Computed values

## diamond cubic Si [Fd-3m], S on a lattice site (S_Si), charge +1, 1 unpaired electron, no free-carrier scattering, 1e20 defects/cm³
HSE06 (partly with r²SCAN force constants) + T-matrix and Boltzmann transport results
remark: the same calculation in r2SCAN missed its lab check on dopants that give free carriers; leaves out scattering by the defect's spin or reorientation; from a small supercell, whose images affect the defect strongly
mode-averaged phonon-defect scattering rate at 1 THz with only the interatomic force constants (IFCs) perturbed: 1.3 ns⁻¹
mode-averaged phonon-defect scattering rate at 1.5 THz with only the interatomic force constants (IFCs) perturbed: 10 ns⁻¹
mode-averaged phonon-defect scattering rate at 2 THz with only the interatomic force constants (IFCs) perturbed: 77 ns⁻¹
mode-averaged phonon-defect scattering rate at 3 THz with only the interatomic force constants (IFCs) perturbed: 200 ns⁻¹
mode-averaged phonon-defect scattering rate at 4 THz with only the interatomic force constants (IFCs) perturbed: 100 ns⁻¹
mode-averaged phonon-defect scattering rate at 6 THz with only the interatomic force constants (IFCs) perturbed: 100 ns⁻¹

## zinc-blende AlAs [F-43m], vanadium incorporated on the Al sublattice, neutral, 2 unpaired electrons, 1e20 defects/cm³
r²SCAN + T-matrix and Boltzmann transport results
remark: this method missed its lab check; leaves out scattering by the defect's spin or reorientation
mode-averaged phonon-defect scattering rate at 0.5 THz with only the interatomic force constants (IFCs) perturbed: 0.010 ns⁻¹
mode-averaged phonon-defect scattering rate at 1 THz with only the interatomic force constants (IFCs) perturbed: 0.18 ns⁻¹
mode-averaged phonon-defect scattering rate at 1.5 THz with only the interatomic force constants (IFCs) perturbed: 1.1 ns⁻¹
mode-averaged phonon-defect scattering rate at 2 THz with only the interatomic force constants (IFCs) perturbed: 4.4 ns⁻¹
mode-averaged phonon-defect scattering rate at 3 THz with only the interatomic force constants (IFCs) perturbed: 25 ns⁻¹
mode-averaged phonon-defect scattering rate at 4 THz with only the interatomic force constants (IFCs) perturbed: 19 ns⁻¹

## wurtzite AlN, P incorporated on the N sublattice (P_N), charge +1, 1 unpaired electron, no free-carrier scattering, 1e20 defects/cm³
PBEsol (partly with r²SCAN force constants) + T-matrix and Boltzmann transport results
remark: the same calculation in r2SCAN missed its lab check on dopants that give free carriers; the defect's scattering is probably a little low; leaves out scattering by the defect's spin or reorientation; sensitive to a small gap between the defect's levels
mode-averaged phonon-defect scattering rate at 2 THz with only the interatomic force constants (IFCs) perturbed: 8.6 ns⁻¹
mode-averaged phonon-defect scattering rate at 3 THz with only the interatomic force constants (IFCs) perturbed: 68 ns⁻¹
mode-averaged phonon-defect scattering rate at 4 THz with only the interatomic force constants (IFCs) perturbed: 220 ns⁻¹
mode-averaged phonon-defect scattering rate at 6 THz with only the interatomic force constants (IFCs) perturbed: 200 ns⁻¹
mode-averaged phonon-defect scattering rate at 8 THz with only the interatomic force constants (IFCs) perturbed: 160 ns⁻¹
mode-averaged phonon-defect scattering rate at 12 THz with only the interatomic force constants (IFCs) perturbed: 100 ns⁻¹

## cubic GaAs, Ag incorporated on the Ga sublattice (Ag_Ga), charge -2, no free-carrier scattering, 1e20 defects/cm³
PBEsol (partly with r²SCAN force constants) + T-matrix and Boltzmann transport results
remark: the same calculation in r2SCAN missed its lab check on dopants that give free carriers; the defect's scattering is probably a little low
mode-averaged phonon-defect scattering rate at 0.5 THz with only the interatomic force constants (IFCs) perturbed: 0.038 ns⁻¹
mode-averaged phonon-defect scattering rate at 1 THz with only the interatomic force constants (IFCs) perturbed: 1.0 ns⁻¹
mode-averaged phonon-defect scattering rate at 1.5 THz with only the interatomic force constants (IFCs) perturbed: 52 ns⁻¹
mode-averaged phonon-defect scattering rate at 2 THz with only the interatomic force constants (IFCs) perturbed: 60 ns⁻¹
mode-averaged phonon-defect scattering rate at 3 THz with only the interatomic force constants (IFCs) perturbed: 53 ns⁻¹
mode-averaged phonon-defect scattering rate at 4 THz with only the interatomic force constants (IFCs) perturbed: 2.8 ns⁻¹